When interstitial Ni in diamond cubic Si in Fd-3m (neutral, 1e20 defects/cm³) is calculated with r²SCAN + T-matrix and Boltzmann transport (remark: this method missed its lab check; rough, as an atom is too loosely held to be harmonic), the mean phonon-defect scattering rate from the force-constant change alone (1 THz) is 0.016 ns⁻¹, the mean phonon-defect scattering rate from the force-constant change alone (1.5 THz) is 0.090 ns⁻¹, the mean phonon-defect scattering rate from the force-constant change alone (2 THz) is 0.33 ns⁻¹, the mean phonon-defect scattering rate from the force-constant change alone (3 THz) is 3.8 ns⁻¹, the mean phonon-defect scattering rate from the force-constant change alone (4 THz) is 39 ns⁻¹ and the mean phonon-defect scattering rate from the force-constant change alone (6 THz) is 70 ns⁻¹. We ran r²SCAN ΔSCF on r²SCAN+rVV10 geometries on a C atom (bonded to 3 H and Si; one of 3 alike) of intact adsorbed SiMe3(OMe) on bare NiAl(110) (coverage 1.08 per nm²) (remark: its lab check passed, but had no case like this; the hole is probably overscreened in this small cell) and found that its core-level C 1s binding energy (from the Fermi level, calibrated to one measured line) is 284.71 eV.